Simulation summary

Compound, Case, Theory, Remark, Result
free-standing (110) slab of polar orthorhombic (Pca21) HfO2 with 8 cation layers, "polar axis along c, 2 O per surface replaced by 2 F each, per 36 Å² cell", one-shot HSE06 on r2SCAN+rVV10 orbitals and geometries, not checked against measurements; the k-mesh can miss a band edge, ionization energy averaged over both surfaces 10.52 eV; average electron affinity (EA) of the top and bottom surfaces 4.17 eV; calculated energy gap (counting any surface states) 6.3 eV
fluorine-passivated Si(100)-2×1 surface with one fluorine atom on each dimer atom, "etch step (*Ge)2(*GeF)SiF + HF(g) → (*Ge)(*GeF)SiF2 + *GeH (HF breaking the Si-Ge back bond; Ge in place of three of the site's Si neighbours), periodic slab with a lateral area of 1.18 nm²", r2SCAN+rVV10, -, length of the newly formed Si–F bond in the product 1.59 Å; length of the newly formed Ge–H bond in the product 1.53 Å
Σ61 (954)[-111] symmetric tilt grain boundary in fcc Al, -, LAK + Landauer transport, the same calculation in r2SCAN missed its lab check, AR 0.357 fΩ m²; R̄ 33.1 %; G/A (Landauer) 0.9272 ×10¹⁵ S/m²
gas-phase dissociative ionization e⁻ + TiCp(OMe)2 → Ti(OMe)2 + Cp⁺ + 2 e⁻, -, B2GP-PLYP-D3(BJ)//ωB97X-D3(BJ), not checked against measurements, minimum energy thermochemically required for the reaction at 0 K 12.27 eV
the aqueous cleavage of the Ge-Si bond of GeH(SiH3)F-SiH3 (a cluster model of SiGe) by F⁻, "3 further explicit waters, etchant at 1 mol/L, associative path", PBE0-D3(BJ)/SMD//B3LYP-D4, "this method missed its lab check; no saddle was found, so a constrained structure stands in for it", "Gibbs energy of the second transition state relative to the separated reactants (Ge-O forms and Ge-Si breaks, 25 °C) 147.7 kJ/mol"
polar o-Hf0.5Zr0.5O2 with 25% of the cations replaced by Ce, "unstressed, one Hf12Zr12Ce8O64 special quasi-random structure, single-domain, long axis labelled 1, positive 3 along the polarization relative to the fluorite parent phase", HSE, not checked against measurements; the polar phase is strongly distorted, elastic constant C44 78 GPa; elastic constant C55 63 GPa; elastic constant C66 95 GPa
the reaction C2H6* → 2 CH3* on Ru(0001), -, rev-vdW-DF2, not checked against measurements, reaction energy with each species adsorbed separately -0.49 eV
gaseous Mo(NCMe), name: (acetonitrile)molybdenum, r2SCAN-D4//ωB97X-D3(BJ), not checked against measurements; an electronic state is unsure, IE_v 7.23 eV